| Compound | Space group | System | Functional | Remark | Result | lab value |
|---|---|---|---|---|---|---|
| Ga7P2As3Sb2 | Cm | - | r²SCAN-L | - | theoretical lowest direct band-gap energy E_dir 0.359 eV | - |
| LaScWO₆ | P312 | on the lattice of LaAlWO6 | hybrid DFT (HSE06) | - | theoretical lowest direct band-gap energy E_dir 5.079 eV | - |
| RbScGaF₇ | Amm2 | - | revTPSS | - | theoretical lowest direct band-gap energy E_dir 5.114 eV | - |
| Al₇NSb₆ | I4̄m2 | - | DFT (PBEsol) | - | theoretical lowest direct band-gap energy E_dir 0.215 eV | - |
| SbI₃ (antimony(III) iodide) | P3̄1m | on the lattice of RuI3 | hybrid DFT (HSE06) | - | theoretical lowest direct band-gap energy E_dir 1.723 eV | unstrained SbI3 (R-3): band gap 2.2 eV |
| Ge₂Sb₂Se₅ | Cm | +1.5% uniaxial strain along [100] | HSEsol | doubtful: the cells may differ in a second way, such as a distortion that only some of them made, so their differences needn't come from the stated change | theoretical lowest direct band-gap energy E_dir 0.322 eV | - |
| COS (carbonyl sulphide) | R3m | - | r²SCAN+D3(BJ)-ATM | - | theoretical lowest direct band-gap energy E_dir 5.267 eV | - |
| GeSi13 | Cm | +1.6% uniaxial strain along [010] | HSE06@PBE | - | theoretical lowest direct band-gap energy E_dir 1.302 eV | - |
| C₄H₈N₁₀O₈ | P1̄ | - | HSE06+D3(BJ) | - | theoretical lowest direct band-gap energy E_dir 3.909 eV | - |
| Co₂O₃ (dicobalt trioxide) | Ia3̄ | - | PBEsol+SOC | - | theoretical lowest direct band-gap energy E_dir 0.253 eV | - |
| Ga₄Si₃GeO₁₄ | R3̄m | - | GW (G₀W₀@PBE) | - | theoretical lowest direct band-gap energy E_dir 4.175 eV; median of the optical transition energies 12.36 eV | - |
| Sn₂Ge₅Te₇ | R3̄m | -2% uniaxial strain along [0001] | SG4 | doubtful: the gap is so narrow that the bands may be crossed or inverted | theoretical lowest direct band-gap energy E_dir 0.145 eV | - |
| KGaTe₂ | Cccm | - | DFT (PBEsol) | - | theoretical lowest direct band-gap energy E_dir 0.953 eV | - |
| orpiment (arsenious sulfide) | P2₁/c | - | evGW0@r²SCAN | - | theoretical lowest direct band-gap energy E_dir 3.199 eV | As2S3 (phase not stated): smallest direct gap 2.8 eV (single crystal, absorption) |
| HgN₂ | C2/m | at 0.5 GPa | DFT (r2SCAN) | - | theoretical lowest direct band-gap energy E_dir 0.768 eV | - |
| Cd4ZnS5 | I-4m2 | -1.6% biaxial strain in the (001) plane | DFT (r2SCAN) | - | theoretical lowest direct band-gap energy E_dir 1.630 eV | - |
| C₄Cl₄S₃ | P1̄ | at 1.5 GPa | CAM-B3LYP | - | theoretical lowest direct band-gap energy E_dir 5.977 eV | - |
| HfSn₂S₆ | - | free-standing 2D crystal | HSE06@PBE | - | theoretical lowest direct band-gap energy E_dir 2.442 eV | - |
| Ga₆TeSe₂S₃ | P3m1 | +1.5% uniaxial strain along [1-100] | HSE12 | - | theoretical lowest direct band-gap energy E_dir 1.045 eV | - |
| Li2TlGaSe2Te2 | P1 | - | hybrid DFT (HSE06) | - | theoretical lowest direct band-gap energy E_dir 0.515 eV | - |
| ordered HgS₀.₄Te₀.₆ | I4̄m2 | - | SCAN0 | - | theoretical lowest direct band-gap energy E_dir 0.302 eV | - |
| CsRbK₂Pt₂Te₄ | C2 | +0.5% biaxial strain in the (010) plane | DD-r²SCANH+SOC | - | theoretical lowest direct band-gap energy E_dir 2.370 eV | - |
| Si3Ge5 | R3m | +1.5% biaxial strain in the (0001) plane | GW (G₀W₀@r²SCAN) | - | theoretical lowest direct band-gap energy E_dir 0.949 eV | - |
| ordered Hf₀.₇₅Zr₀.₂₅O₂ | I4̄2m | +2% biaxial strain in the (001) plane | DFT (PBEsol) | - | theoretical lowest direct band-gap energy E_dir 4.068 eV | - |